DFT results

(CH₃)₂NNH₂(ads) → N(CH₃)₂(ads) + NH₂(ads) on F-covered Ru(0001), initial F coverage 11.8 atoms nm⁻², surface cell area 1.02 nm² by r2SCAN+rVV10//rev-vdW-DF2 (remark: the same calculation in rev-vdW-DF2 missed its lab check on clean surfaces' barriers; the barrier may be too high, as the path starts above the reactants' lowest state; any barrier to entering the layer is left out) -> apparent activation energy relative to the gas-phase reactant -0.81 eV
elementary step HCOOH(ad) → COOH(ad) + H(ad) on acac-modified Mo(321) (ligand density 1.8 nm⁻²), 1.67 nm² cell, acac: acetylacetonate by RPBE//rev-vdW-DF2 (remark: the layer has a lower arrangement that the search missed; any barrier to entering the layer is left out) -> apparent activation energy relative to the gas-phase reactant -0.48 eV
the reaction CH3CH2OH* → CH3CH2O* + H* on Rh(111) precovered with 2.5 Me-amd per nm², 1.57 nm² cell, Me-amd: N,N'-dimethylacetamidinate by RPBE//rev-vdW-DF2 (remark: any barrier to entering the layer is left out) -> apparent activation energy relative to the gas-phase reactant 1.36 eV
elementary step HCOOH* → COOH* + H* on EtCp-covered Ir(111) (1.9 EtCp nm⁻²), surface cell area 1.61 nm² by rev-vdW-DF2 (remark: this method missed its lab check on clean surfaces' barriers; any barrier to entering the layer is left out) -> apparent activation energy relative to the gas-phase reactant -0.06 eV
surface step AlH(CH₃)₂(ads) → AlH(CH₃)(ads) + CH₃(ads) on Al/Ni-terminated NiAl(110) with a preadsorbed Cp coverage of 2.4 nm⁻², surface cell area 1.64 nm² by optB88-vdW//rev-vdW-DF2 (remark: the same calculation in rev-vdW-DF2 missed its lab check on clean surfaces' barriers; the search may have missed a lower arrangement of the layer; any barrier to entering the layer is left out) -> apparent activation energy relative to the gas-phase reactant -1.06 eV
reaction MoH2Cp2* → MoHCp2* + H* on Si-terminated tetragonal MoSi2(112) precovered with 4.8 I per nm², surface cell area 1.65 nm² by rev-vdW-DF2 (remark: this method missed its lab check on clean surfaces' barriers; the surface itself rearranges; the layer rearranges into a higher form than its reference, and a lower one may exist; any barrier to entering the layer is left out) -> apparent activation energy relative to the gas-phase reactant -0.28 eV